Simulation summary

crystal; system; method; remark; initial-state Ga 1s core-level binding energy shift relative to the Ga average in the defect-free film [eV]; initial-state ΔBE(Ga 1s) vs. the same atom without the defect [eV]
low-density a-InGaZnO4 model with ρ = 4.75 g·cm⁻³; "Ga atom (neighbours O at 1.82, 1.82, 1.85 and 1.90 Å; nearest metal Zn at 3.25 Å; 3.27 Å from the defect) at interstitial H (charge +1; as a hydroxyl; nearest metals Ga at 2.5 Å, Ga at 2.7 Å, In at 2.8 Å, Ga at 3.3 Å and Ga at 3.9 Å)"; r²SCAN; "not checked against measurements; a learned potential made the glass; includes a lasting rearrangement of the glass; without the cell's charged background, about 0.2 eV higher per unit of positive charge; with the core hole its sign may differ"; -0.38; -0.21